First-principles data

According to DFT-PBE, CoNi3Si8 (space group Pmmm) (remark: doubtful) has a DOS near EF (about ±0.4 eV) of 0.215 states/eV per atom.
According to DFT-r2SCAN, HfTi7Si8 (space group Fmmm) has a DOS near EF (about ±0.4 eV) of 0.544 states/eV per atom.
At the WC level, Nb2Sn2S3Se5 (space group P3m1) (remark: doubtful) shows a DOS near EF (about ±0.4 eV) of 0.526 states/eV per atom.
At the DFT-PBEsol level, Ti3Nb3Al2C4 (space group P3m1) (+2% uniaxial strain along [11-20]) shows a DOS near EF (about ±0.4 eV) of 0.325 states/eV per atom, an E(ε) − E(0) of 4.505 meV/atom and a stress along the uniaxial loading direction (positive for tension) of 5.915 GPa.
At the PW91 level, Hf4CN2 (space group Cmme) (at 10 GPa) shows a DOS near EF (about ±0.4 eV) of 0.467 states/eV per atom.
At the DFT-PBEsol level, FeNiB2 (space group Imma) shows a DOS near EF (about ±0.4 eV) of 0.500 states/eV per atom, a near-EF spin polarization of -34.28 %, a maximum atom-resolved spin moment of 0.794 μ_B and an energy relative to the I-4m2 ordering of -9.665 meV/atom.
At the DFT-PBE level, Hf3ZrNb2N6 (space group P3m1) (+1.2% biaxial strain in the (0001) plane) shows a DOS near EF (about ±0.4 eV) of 0.397 states/eV per atom and an average in-plane stress (σxx + σyy)/2 (tensile > 0) of 4.832 GPa.
At the rev-vdW-DF2 level, TaMoS2Se2 (space group P3m1) (-1.5% biaxial strain in the (0001) plane) shows a DOS near EF (about ±0.4 eV) of 0.358 states/eV per atom, an E(ε) − E(0) of 7.054 meV/atom and an average in-plane stress (σxx + σyy)/2 (tensile > 0) of -3.768 GPa.
According to DFT-PBEsol, RuH3 (space group R-3c) has a DOS near EF (about ±0.4 eV) of 0.496 states/eV per atom and a maximum atom-resolved spin moment of 0.002 μ_B.
According to rev-vdW-DF2, PbTaCSn (space group P3m1) has a DOS near EF (about ±0.4 eV) of 0.566 states/eV per atom.
According to DFT-PBEsol, Nb3AlC2 (space group P6_3/mmc) has a DOS near EF (about ±0.4 eV) of 0.286 states/eV per atom, a Voigt–Reuss–Hill shear modulus of 146.3 GPa, a VRH-averaged elastic modulus E of 357.4 GPa, an elastic modulus C11 of 408.8 GPa, an elastic modulus C12 of 110.1 GPa and an elastic modulus C13 of 133.8 GPa.
According to DFT-PBE, SnPb4Si (space group P3m1) (at 1.5 GPa) has a DOS near EF (about ±0.4 eV) of 0.285 states/eV per atom.
At the DFT-PBEsol level, TaNb3Co8 (space group R3m) (+3% biaxial strain in the (0001) plane) shows a DOS near EF (about ±0.4 eV) of 1.575 states/eV per atom, an E(ε) − E(0) of 33.13 meV/atom and an average in-plane stress (σxx + σyy)/2 (tensile > 0) of 13.57 GPa.
According to DFT-PBEsol, gallium-I has a DOS near EF (about ±0.4 eV) of 0.228 states/eV per atom, an orientationally averaged unscreened plasma frequency of 6.346 eV and a product of resistivity and electron mean free path, averaged over directions of 15.01 10⁻¹⁶ Ω m².
According to DFT-PBEsol, SrCo2O3 (space group Cmmm) (spins ferromagnetic) has a DOS near EF (about ±0.4 eV) of 0.852 states/eV per atom, a near-EF spin polarization of -68.42 % and a maximum atom-resolved spin moment of 1.508 μ_B.
At the revTPSS level, sigma-Ta2Al (space group P42/mnm) (at 5 GPa) shows a DOS near EF (about ±0.4 eV) of 0.612 states/eV per atom.
At the DFT-PBE level, NbTiGe2 (space group Pmmm) (on the lattice of HfTiGe2) shows a DOS near EF (about ±0.4 eV) of 0.650 states/eV per atom.
At the DFT-PBEsol level, LiFe6Ge4 (space group R-3m) (remark: doubtful: the average over energy may be far from the value at the Fermi level itself, and can even change the other way) shows a DOS near EF (about ±0.4 eV) of 0.756 states/eV per atom and a near-EF spin polarization of -51.03 %.
According to DFT-PBE, IrPd2Ni5Si8 (space group Pm) (-0.75% uniaxial strain along [100]) has a DOS near EF (about ±0.4 eV) of 0.307 states/eV per atom, an E(ε) − E(0) of 0.420 meV/atom and a stress along the uniaxial loading direction (positive for tension) of -1.267 GPa.
At the DFT-PBEsol level, TiNiCo2Si2 (space group P2_1/c) shows a DOS near EF (about ±0.4 eV) of 0.749 states/eV per atom.
According to DFT-PBEsol, Ta5TiC6 (space group C2/m) (-1.5% biaxial strain in the (001) plane) has a DOS near EF (about ±0.4 eV) of 0.309 states/eV per atom, an E(ε) − E(0) of 10.23 meV/atom and an average in-plane stress (σxx + σyy)/2 (tensile > 0) of -10.20 GPa.
According to DFT-PBEsol, ZrTiN2 (space group Cmmm) has a DOS near EF (about ±0.4 eV) of 0.379 states/eV per atom.
At the DFT-PBEsol level, NbSi5C6 (space group P3m1) (+1.6% biaxial strain in the (0001) plane, other dimensions held) shows a DOS near EF (about ±0.4 eV) of 0.194 states/eV per atom, an E(ε) − E(0) of 8.565 meV/atom and an average in-plane stress (σxx + σyy)/2 (tensile > 0) of 8.312 GPa.
According to GFN1-xTB (tight binding), Ti3MoS8 (space group P-6m2) (+2.4% uniaxial strain along [11-20]) (remark: doubtful: the cells may be in different spin or electronic states, so their differences needn't come from the stated change) has a DOS near EF (about ±0.4 eV) of 0.620 states/eV per atom and an E(ε) − E(0) of 3.517 meV/atom.
At the DFT-PBE level, ZrWN2 (space group P-6) (-2% biaxial strain in the (0001) plane) shows a DOS near EF (about ±0.4 eV) of 0.162 states/eV per atom, an E(ε) − E(0) of 18.09 meV/atom and an average in-plane stress (σxx + σyy)/2 (tensile > 0) of -12.18 GPa.
At the DFT-PBE level, Pu2C3-type lanthanum sesquicarbide (-0.8% biaxial strain in the (001) plane) shows a DOS near EF (about ±0.4 eV) of 0.667 states/eV per atom, an E(ε) − E(0) of 1.328 meV/atom and an average in-plane stress (σxx + σyy)/2 (tensile > 0) of -1.543 GPa.
At the DFT-PBE level, Au2CuSn3 (space group P-3m1) (-2% uniaxial strain along [1-100]) shows a DOS near EF (about ±0.4 eV) of 0.339 states/eV per atom.
At the rSCAN level, AlWN2 (space group P-6m2) (on the lattice of VWN2) shows a DOS near EF (about ±0.4 eV) of 0.338 states/eV per atom.
At the DFT-PBEsol level, NbP4 (space group P4/mmm) shows a DOS near EF (about ±0.4 eV) of 0.383 states/eV per atom.
At the GFN1-xTB (tight binding) level, NbSi7C8 (space group P3m1) (+3% biaxial strain in the (0001) plane, other dimensions held) shows a DOS near EF (about ±0.4 eV) of 0.207 states/eV per atom.
At the DFT-PBE level, MnFePtNi9 (space group P4mm) (-2% biaxial strain in the (110) plane) shows a DOS near EF (about ±0.4 eV) of 1.123 states/eV per atom, a near-EF spin polarization of -38.66 %, a maximum atom-resolved spin moment of 3.308 μ_B, an E(ε) − E(0) of 11.43 meV/atom and an average in-plane stress (σxx + σyy)/2 (tensile > 0) of -7.924 GPa.
According to TPSS, Sb2Se8I (space group I422) has a DOS near EF (about ±0.4 eV) of 0.391 states/eV per atom.